First-principles data

compound  space group  system  functional  maximum distance from C to its first-shell neighbors [Å]  volume strain εV [%]
BrC₃N  P2₁/m, no. 11  at 2 GPa  HSE06+D3  1.353  -16.43